A C substitutional on O next to a Ga substitutional on In (C$_\text{O}$–Ga$_\text{In}$) in bixbyite indium oxide (charge state +2, at the In site coordinated by 6 O at 2.13–2.23 Å) was studied in r2SCAN, where its Bader charge of one In atom 3.4 Å from the defect center equals 1.91 e, its average net Bader charge of 2 oxygen atoms at a distance of 3.5 Å from the defect centre equals -1.28 e, its Bader charge of one In atom 3.6 Å from the defect center equals 1.90 e, its Bader charge of one O atom 3.7 Å from the defect center equals -1.27 e, its average net Bader charge of 2 indium atoms at a distance of 3.8 Å from the defect centre equals 1.92 e and its Bader charge of one O atom 4.0 Å from the defect center equals -1.29 e.